HSE06+D3(BJ) run on C8H8OS2 in P-1 (remark: doubtful: the cell isn't fully relaxed) finished: calculated band gap Eg = 2.81 eV
PBE0 run on SnCdSSe in P2/m finished: calculated band gap Eg = 1.06 eV
vdW-DF2 run on In3Al2P2Sb3 in R3m, +2.4% [1-100] uniaxial strain, lateral dimensions fixed finished: calculated band gap Eg = 0.00 eV
HSE06 run on MgSc2Se2Te2 in C2, keeping the MgAl2Se2Te2 lattice finished: calculated band gap Eg = 2.00 eV